DFT results

formula	space group	system	theory	thermal expansion anisotropy (α_max − α_min along the cell axes) from 300 K to 1000 K in MD with a universal potential [ppm/°C]
NiGe2 (nickel germanide)	Cmce, No. 64	temperature: 1000	PET-MAD	3.3